Calculated properties

* rhombohedral Lu₂Mg₃O₆ (R3m): r2SCAN shear modulus G 58 GPa, Young's modulus E 151 GPa
* hexagonal Ba₂CuSi₃ (P6/mmm): r²SCAN+rVV10 shear modulus G 47 GPa, Young's modulus E 112 GPa